According to r²SCAN+rVV10, 3C-Ag(100) on an orthorhombic SrSnO3(010) substrate has a shortest distance across of 2.30 Å and an interface dipole of -0.0690 eV. According to r²SCAN+rVV10, cubic K2O(111) on a cubic C(111) substrate has a shortest distance across of 2.86 Å.